bare W(110) slab, surface W atom (bonded to 10 W, and to C of the adsorbate; level with the adsorbate-free surface's top heavy atom; one of 2 alike) beside the adsorbed product of the step AlMe3 → AlMe2* + Me*, surface concentration Γ = 0.88 nm⁻²
functional: r2SCAN+rVV10
remark: the product may have lower forms
shortest bond length W-W: 2.68 Å
longest bond length W-W: 3.20 Å
bond length W-C (to the adsorbate): 2.28 Å